DFT results

Compound, Case, Method, Remark, Thermodynamic energy threshold E_thr at 0 K [eV]
gas-phase ion-pair formation e⁻ + Al(vinyl)2 → Al(vinyl)⁺ + C2H3⁻ + e⁻, -, r2SCAN-D4//ωB97X-D3(BJ), not checked against measurements, 9.47
formation of the loosely bound complex NI2⁻ and a free I atom by DEA to NI3 in the gas phase, -, r2SCAN-D4//ωB97X-D3(BJ), not checked against measurements, -1.74
gas-phase dissociative ionization e⁻ + TaCl4(NEt2) → TaCl4⁺ + NEt2 + 2 e⁻, -, r2SCAN-D4//ωB97X-D3(BJ), not checked against measurements, 10.20
gas-phase dissociative electron attachment e⁻ + In(CH2tBu)Cl2 → In(CH2tBu)Cl⁻ + Cl, -, PBE0-D3(BJ)//ωB97X-D3(BJ), not checked against measurements, 1.90
gas-phase ion-pair formation e⁻ + In(MeCp) → In⁺ + MeCp⁻ + e⁻, -, r2SCAN-D4//ωB97X-D3(BJ), not checked against measurements, 7.39
gas-phase dissociative electron attachment e⁻ + iPr-fmd → CH3CHNCHNCH(CH3)2 + CH3⁻, "parent molecule: the neutral radical of the N,N'-diisopropylformamidinato ligand", CCSD(T)//ωB97X-D3(BJ), not checked against measurements, 1.00
ion-pair production in the gas phase (e + AlOF2 → AlOF⁺ + F⁻ + e), -, ωB97M-V//ωB97X-D3(BJ), not checked against measurements, 11.83
gas-phase dissociative electron attachment e⁻ + AcOnBu → CH3CH2CH2CH2OCO + CH3⁻, parent molecule: butyl acetate, ωB97M-V//ωB97X-D3(BJ), not checked against measurements, 3.99
the gas-phase dissociative ionization e⁻ + Co(CO)2(NO)(NH3) → Co(CO)2(NO)⁺ + NH3 + 2 e⁻, -, B2GP-PLYP-D3(BJ)//ωB97X-D3(BJ), not checked against measurements, 8.34
"dissociative (e,2e) reaction of gas-phase LaFCl2 leading to neutral LaFCl and the Cl⁺ ion", -, PBE0-D3(BJ)//ωB97X-D3(BJ), not checked against measurements, 18.23
"ionizing electron–CF3CF2CH3 collision in the gas phase that yields the CH3CF2 cation, a neutral CF3 fragment and 2 free electrons", "parent molecule: 1,1,1,2,2-pentafluoropropane", CCSD(T)//ωB97X-D3(BJ), -, 11.92
gas-phase dissociative electron attachment e⁻ + GeMeBr3 → GeMeBr2 + Br⁻, -, r2SCAN-D4//ωB97X-D3(BJ), not checked against measurements, -0.03
electron ionization of gaseous Ni(CO)3(N2) with neutral loss of Ni(CO)3 to leave N2⁺ and 2 free electrons, -, PBE0-D3(BJ)//ωB97X-D3(BJ), not checked against measurements, 16.01
ion-pair production in the gas phase (e + TiCl2(OH)2 → TiCl(OH)2⁺ + Cl⁻ + e), -, B2GP-PLYP-D3(BJ)//ωB97X-D3(BJ), not checked against measurements, 8.45
electron ionization of gaseous SiCl2(NCO) with neutral loss of SiCl2 to leave NCO⁺ and 2 free electrons, -, PBE0-D3(BJ)//ωB97X-D3(BJ), not checked against measurements, 15.02
the gas-phase dissociative electron attachment e⁻ + IrClBr3 → IrClBr2⁻ + Br, -, B2GP-PLYP-D3(BJ)//ωB97X-D3(BJ), not checked against measurements; a ground state's spin is unsure, -1.36
electron-attachment-induced fragmentation of vapor-phase HfOI2 into HfOI⁻ and neutral I, -, PBE0-D3(BJ)//ωB97X-D3(BJ), not checked against measurements, 1.71
gas-phase dissociative electron attachment e⁻ + VCl3(NHMe) → VCl2(NHMe) + Cl⁻, -, PBE0-D3(BJ)//ωB97X-D3(BJ), not checked against measurements, -0.11
the gas-phase dissociative ionization e⁻ + PBr → P⁺ + Br + 2 e⁻, -, PBE0-D3(BJ)//ωB97X-D3(BJ), not checked against measurements, 13.42
the gas-phase dissociative ionization e⁻ + TiCp(OMe) → TiCp⁺ + OCH3 + 2 e⁻, -, ωB97M-V//ωB97X-D3(BJ), not checked against measurements, 10.40
gas-phase ion-pair formation e⁻ + Ru(CO)3(PMe3) → Ru(CO)3⁻ + PMe3⁺ + e⁻, -, B2GP-PLYP-D3(BJ)//ωB97X-D3(BJ), not checked against measurements, 8.12
gas-phase dissociative ionization e⁻ + EtSH → CH2SH⁺ + CH3 + 2 e⁻, parent molecule: ethanethiol, ωB97M-V//ωB97X-D3(BJ), not checked against measurements, 11.06
the gas-phase dissociative ionization e⁻ + PCl2 → PCl + Cl⁺ + 2 e⁻, -, r2SCAN-D4//ωB97X-D3(BJ), not checked against measurements, 16.41
electron-attachment-induced fragmentation of vapor-phase ZrF2Cl2 into ZrF2Cl⁻ and neutral Cl, -, ωB97M-V//ωB97X-D3(BJ), not checked against measurements, 3.85